gaseous Ag(dmae), name: (2-dimethylaminoethoxo)silver
functional: ωB97M-V//ωB97X-D3(BJ)
remark: the ion is at best metastable
ΔE for cation relaxation from the neutral equilibrium structure: -0.28 eV

gaseous Y(NHMe)3, name: tris(methylamido)yttrium
functional: ωB97M-V//ωB97X-D3(BJ)
ΔE for cation relaxation from the neutral equilibrium structure: -0.58 eV

gaseous CoCp(C4H6), name: (butadiene)(cyclopentadienyl)cobalt
functional: ωB97M-V//ωB97X-D3(BJ)
ΔE for cation relaxation from the neutral equilibrium structure: -0.41 eV